r2SCAN run on cubic iridium (Ir) (Fm3̄m), free-standing 0.67 nm thick (111) film, 3 atomic layers thick, top surface covered by an ordered nitrogen overlayer at 7.8 atoms nm⁻² (remark: not checked against measurements; the adsorbed layer is unstable against desorbing as molecules) finished: adsorption energy per N atom (against ½ N2, negative if bound, without zero-point energy) = 0.20 eV
RPBE on rescaled r2SCAN geometries run on tetragonal copper dialuminide (CuAl₂) (I4/mcm), free-standing 1.84 nm thick (110) film, 17-layer slab, Al-terminated on both sides, outermost Al–Al interlayer spacing 1.35 Å before relaxation, ordered N adlayer on the top surface at 4.9 atoms/nm² (remark: not checked against measurements) finished: adsorption energy per N atom (against ½ N2, negative if bound, without zero-point energy) = -0.58 eV